Computed values

r2SCAN predicts that α-NaFeO2-type SrHfN2 [No. 166] has a high-frequency relative permittivity of 8.57, an ionic contribution to the dielectric constant of 99.6, a refr. index of 2.93, a birefringence of 0.152, an optical reflectivity at photon energies below Eg of 0.241 and an electronic contribution to the polarizability of 9.76 Å³ per formula unit.
HSE06 gives orthorhombic La3PtO7 [No. 63] a high-frequency relative permittivity of 6.01, a refr. index of 2.45, a birefringence of 0.181, an optical reflectivity at photon energies below Eg of 0.177 and an electronic contribution to the polarizability of 23.9 Å³ per formula unit.
r2SCAN gives monoclinic Ba2CdWO6 [No. 12] a high-frequency relative permittivity of 4.45, an ionic contribution to the dielectric constant of 23.2, a refr. index of 2.11, a birefringence of 0.008, an optical reflectivity at photon energies below Eg of 0.127 and an electronic contribution to the polarizability of 18.7 Å³ per formula unit.
HSE06 predicts that orthorhombic SrCo(AsO4)(OH) [No. 19] has a high-frequency relative permittivity of 3.17, a refr. index of 1.78, a birefringence of 0.020, an optical reflectivity at photon energies below Eg of 0.079 and an electronic contribution to the polarizability of 10.6 Å³ per formula unit.
r2SCAN gives triclinic Bi4Nb2O11 [No. 2] a high-frequency relative permittivity of 5.91, an ionic contribution to the dielectric constant of 78.2, a refr. index of 2.43, a birefringence of 0.093, an optical reflectivity at photon energies below Eg of 0.174 and an electronic contribution to the polarizability of 36.7 Å³ per formula unit.
r2SCAN+U and HSE06 gives rhombohedral CoZrF6 a high-frequency relative permittivity of 2.15, an ionic contribution to the dielectric constant of 3.98, a refr. index of 1.47, a birefringence of 0.005, an optical reflectivity at photon energies below Eg of 0.036 and an electronic contribution to the polarizability of 8.01 Å³ per formula unit.
HSE06 gives CuGaO2 [Pna21] a high-frequency relative permittivity of 4.12, a refr. index of 2.03, a birefringence of 0.067, an optical reflectivity at photon energies below Eg of 0.116 and an electronic contribution to the polarizability of 5.80 Å³ per formula unit.
r2SCAN and r2SCAN+rVV10 predicts that tetragonal BaHfSeS2 [No. 123] (remark: has imaginary modes) has a high-frequency relative permittivity of 8.47, a refr. index of 2.91, a birefringence of 0.011, an optical reflectivity at photon energies below Eg of 0.239, an electronic contribution to the polarizability of 22.0 Å³ per formula unit and a highest polar LO phonon frequency of 421 1/cm.
HSE06 predicts that orthorhombic Cs2TlCl5 [No. 62] has a high-frequency relative permittivity of 3.08, a refr. index of 1.75, a birefringence of 0.024, an optical reflectivity at photon energies below Eg of 0.075 and an electronic contribution to the polarizability of 25.0 Å³ per formula unit.
HSE06 predicts that cubic Ag3TaS4 [No. 215] has a high-frequency relative permittivity of 4.28, a refr. index of 2.07, a birefringence of 0.000, an optical reflectivity at photon energies below Eg of 0.121 and an electronic contribution to the polarizability of 27.1 Å³ per formula unit.
r2SCAN predicts that monoclinic CaLaMgNbO6 [No. 8] has a high-frequency relative permittivity of 4.36, an ionic contribution to the dielectric constant of 31.5, a refr. index of 2.09, a birefringence of 0.040, an optical reflectivity at photon energies below Eg of 0.124 and an electronic contribution to the polarizability of 15.5 Å³ per formula unit.
HSE06 gives orthorhombic CaLaGaO4 [No. 62] a high-frequency relative permittivity of 3.30, a refr. index of 1.82, a birefringence of 0.015, an optical reflectivity at photon energies below Eg of 0.084 and an electronic contribution to the polarizability of 11.2 Å³ per formula unit.
r2SCAN and r2SCAN+rVV10 predicts that rhombohedral Sr2SeS [No. 166] has a high-frequency relative permittivity of 4.52, an ionic contribution to the dielectric constant of 5.70, a refr. index of 2.13, a birefringence of 0.004, an optical reflectivity at photon energies below Eg of 0.130 and an electronic contribution to the polarizability of 14.8 Å³ per formula unit.
r2SCAN and r2SCAN+rVV10 predicts that monoclinic BaAgBiS3 [No. 11] has a high-frequency relative permittivity of 7.38, an ionic contribution to the dielectric constant of 31.0, a refr. index of 2.72, a birefringence of 0.393, an optical reflectivity at photon energies below Eg of 0.213 and an electronic contribution to the polarizability of 25.2 Å³ per formula unit.
HSE06 predicts that rhombohedral Cd5SeS4 [No. 160] has a high-frequency relative permittivity of 5.35, a refr. index of 2.31, a birefringence of 0.005, an optical reflectivity at photon energies below Eg of 0.157 and an electronic contribution to the polarizability of 36.3 Å³ per formula unit.
r2SCAN predicts that BaLa2WO7 [P21/c] has a high-frequency relative permittivity of 4.57, an ionic contribution to the dielectric constant of 23.8, a refr. index of 2.14, a birefringence of 0.041, an optical reflectivity at photon energies below Eg of 0.132 and an electronic contribution to the polarizability of 21.0 Å³ per formula unit.